Formula; Symmetry; Functional; Remark; Result
beryllium diphosphide; C2/c; r2SCAN; -; "Fröhlich coupling constant α_h 0.030; Fröhlich coupling constant α_e 0.032"
copper aluminium ditelluride; I-42d; r2SCAN; -; "Fröhlich coupling constant α_h 0.23; Fröhlich coupling constant α_e 0.14"
beta-NaFeO2-type magnesium tin nitride; -; r2SCAN; -; "Fröhlich coupling constant α_h 1.1; Fröhlich coupling constant α_e 0.43"
tetragonal yttrium oxide fluoride; -; r2SCAN; -; "Fröhlich coupling constant α_h 5.5; Fröhlich coupling constant α_e 2.6"
GaSr₆N₅; P6₃/mcm; r2SCAN; -; "Fröhlich coupling constant α_h 3.1; Fröhlich coupling constant α_e 1.1"
rhombohedral AlBiO₃; -; r2SCAN; -; "Fröhlich coupling constant α_h 3.7; Fröhlich coupling constant α_e 1.6"
GeSi3; P-4m2; r2SCAN; -; "Fröhlich coupling constant α_h 0.00037; Fröhlich coupling constant α_e 0.00039"
Ag2HgGeTeS3; Cm; r2SCAN; -; "Fröhlich coupling constant α_h 1.2; Fröhlich coupling constant α_e 0.45"
stannite CZGeS; -; r2SCAN; -; "Fröhlich coupling constant α_h 0.46; Fröhlich coupling constant α_e 0.23"
arsenopyrite-type rhodium diphosphide; P2₁/c; r2SCAN; -; "Fröhlich coupling constant α_h 0.14; Fröhlich coupling constant α_e 0.29"
CuLa₃SiSe₇; P6₃; r2SCAN; -; "Fröhlich coupling constant α_h 1.7; Fröhlich coupling constant α_e 1.4"
wurtzite-stannite copper zinc tin sulphide; -; r2SCAN; -; "Fröhlich coupling constant α_h 0.41; Fröhlich coupling constant α_e 0.17"
PtS; P42/m; r2SCAN; -; "Fröhlich coupling constant α_h 0.088; Fröhlich coupling constant α_e 0.076"
silver aluminum ditelluride; I-42d; r2SCAN; -; "Fröhlich coupling constant α_h 0.36; Fröhlich coupling constant α_e 0.21"
CdMg₂Te₃; Cc; r2SCAN; -; "Fröhlich coupling constant α_h 1.1; Fröhlich coupling constant α_e 0.52"
luzonite AlGa₃As₄; P-43m; r2SCAN; -; "Fröhlich coupling constant α_h 0.18; Fröhlich coupling constant α_e 0.079"
orthorhombic beryllium silicon nitride; -; r2SCAN; -; "Fröhlich coupling constant α_h 1.8; Fröhlich coupling constant α_e 0.85"
zinc fluorotitanate; R-3; r2SCAN; -; "Fröhlich coupling constant α_h 7.8; Fröhlich coupling constant α_e 14"
hafnium zirconate; P-4m2; r2SCAN; -; "Fröhlich coupling constant α_h 3.7; Fröhlich coupling constant α_e 2.8"
WIn₆O₁₂; R-3; r2SCAN; -; "Fröhlich coupling constant α_h 8.9; Fröhlich coupling constant α_e 1.4"
silicon(IV) oxide; I-42d; r2SCAN; -; "Fröhlich coupling constant α_h 4.8; Fröhlich coupling constant α_e 1.7"
iridium triantimonide; Im-3; r2SCAN; -; "Fröhlich coupling constant α_h 0.066; Fröhlich coupling constant α_e 0.11"
CuAu-I ordered GaInAs₂; -; r2SCAN; -; "Fröhlich coupling constant α_h 0.14; Fröhlich coupling constant α_e 0.047"
InCd₂AgS₄; I-42m; r2SCAN; -; "Fröhlich coupling constant α_h 0.95; Fröhlich coupling constant α_e 0.44"
strontium orthogermanate; P2₁/c; r2SCAN; -; Fröhlich coupling constant α_e 2.5
SrPdF4; I4/mcm; r2SCAN; By 300 K the gap moves by over half of itself, which is too much for a theory of second order; "Fröhlich coupling constant α_h 9.7; Fröhlich coupling constant α_e 5.8"
magnesium boronitride; P4/mmm; r2SCAN; By 300 K the gap moves by over half of itself, which is too much for a theory of second order; "Fröhlich coupling constant α_h 3.1; Fröhlich coupling constant α_e 1.1"
alpha-strontium monoaluminate; -; r2SCAN; -; "Fröhlich coupling constant α_h 9.3; Fröhlich coupling constant α_e 2.9"
BiRhTi; F-43m; r2SCAN; -; "Fröhlich coupling constant α_h 0.32; Fröhlich coupling constant α_e 0.29"
Cu₂SiS₃; Cmc2₁; r2SCAN; -; "Fröhlich coupling constant α_h 0.35; Fröhlich coupling constant α_e 0.30"
Hf(AsO4)F; C2/m; r2SCAN; -; "Fröhlich coupling constant α_h 8.4; Fröhlich coupling constant α_e 3.8"
zinc telluride; -; r2SCAN; -; "Fröhlich coupling constant α_h 0.50; Fröhlich coupling constant α_e 0.24"